Co$_3$Si (P6$_3$/mmc), Nb substitutional on Co, 1 in 18 by GGA-PBEsol → substitution energy 0.19 eV
VB$_2$ (P$\bar{3}$m1), F substitutional on B, 1 in 36 by r²SCAN → substitution energy 2.98 eV